We ran WC on orthorhombic Fe3 Ni4 Pt1 in No. 65 and found that its magnetization M is 1.45 Bohr magnetons per atom.
When hexagonal As1 Hf1 P1 Ti1 in No. 186 is calculated with HSE06, the average DOS within approximately ±0.4 eV of the Fermi level is 0.259 states/eV per atom.
When a Pb atom occupying a Si lattice site (Pb(Si)) (site 1 of 2) in 4H-SiC (1/36 substitution) is calculated with PBEsol, the substitutional energy is 4.88 eV.
We ran r²SCAN on Se substituting for S in BeCd3S4 in P-43m (1 in 16) and found that its cell length a is 5.632 Å, its average distance from the impurity site to its closest neighbour is 2.288 Å and its lattice volume change on a per-atom basis is 0.894 %.